{"compound": "bare Co(0001)", "system": "surface Co atom (bonded to 9 Co, and to Mo of the adsorbate; level with the adsorbate-free surface's top heavy atom) beside reacted Mo(CO)6 (split into C5MoO5 (on Co) and CO (on Co)), coverage 1.19 per nm²", "method": "r²SCAN+rVV10", "remark": "other products may be lower", "shortest bond length Co-Co [Å]": 2.37, "longest bond length Co-Co [Å]": 2.61, "bond length Co-Mo (to the adsorbate) [Å]": 2.57}